Computed values

With transition-state theory on HSE06-D3(BJ)//r2SCAN+rVV10, we obtain for the reaction O-H* + MoO2Cl2 → O-MoO2Cl* + HCl at a full inhibitor layer of pinacolborane (bound by HBpin + H* → BC6H12O2* + H2; 2.8 per nm²), less one molecule per cell, on amorphous SiO2 film surface with an areal OH density of 4.1/nm² (1.45 nm² surface unit cell, gas-phase pressure of 10 Pa) (remark: not checked against measurements; one patch of a glass that a learned potential made; the slab has a lower form; with estimated vibrations) a base-10 logarithm of the per-site net rate in s⁻¹ at 250 °C, assuming no competing reactions of -1.0, a base-10 logarithm of the per-site net rate in s⁻¹ at 400 °C, assuming no competing reactions of -0.9 and a base-10 logarithm of the per-site net rate in s⁻¹ at 550 °C, assuming no competing reactions of -0.9.